Computed values

Within r2SCAN meta-GGA, the (110) surface of RuRhPt2Al4 (P4mm) (6.5 Å film) is found to have an E_vac − E_F of 4.82 eV.

Within rVV10, Ge2Si3C5 (Imm2) is found to have a mean atomic volume of 12.7 Å³ per atom.

Within HSE06 hybrid DFT, an I substitutional on Te (site 1 of 2) in ZnY6Te3S2 (C2/m) (1 of 9 replaced) is found to have an electronic density of states near the Fermi level (within about 0.4 eV) of 0.341 states/eV per atom.

Within r2SCAN meta-GGA, the (001) face of potassium uranium oxide (K2UO4) (I4/mmm) (thickness t = 13.2 Å) is found to have an ionization energy of 4.17 eV.